Computed values

slab model of the monoclinic Hf0.5Zr0.5O2 (001) surface (P21/c, free-standing, 6 cation layers), Hf and Zr in alternate planes, 2×1 cell, bare, doped with 2 La for Hf and 1 O vacancy per 53 Å² cell, dopants in the outermost cation layer at the face with the lower vacuum level before doping by LDA on r2SCAN+rVV10 geometries (remark: the same calculation in r2SCAN+rVV10 missed its lab check; includes a lasting rearrangement of the host) → segregation energy, E(La at site) − E(La at slab centre) -1.307 eV per La
unsupported (0001) slab of corundum-type α-Al2O3 (space group R-3c) containing 7 cation layers, indexed on a 4.8 × 4.8 × 13.0 Å cell, 2×2 cell, bare, doped with 1 La for Al per 78 Å² cell, dopants in the outermost cation layer by PBEsol on r2SCAN+rVV10 geometries (remark: the same calculation in r2SCAN+rVV10 missed its lab check) → segregation energy, E(La at site) − E(La at slab centre) -4.524 eV per La
unsupported 6-cation-layer slab model of the rutile (P42/mnm) GeO2 (110) surface, 2×1 cell, bare, doped with 2 La for Ge and 1 O vacancy per 36 Å² cell, dopants in the outermost cation layer by LDA on r2SCAN+rVV10 geometries (remark: the same calculation in r2SCAN+rVV10 missed its lab check) → segregation energy, E(La at site) − E(La at slab centre) -1.028 eV per La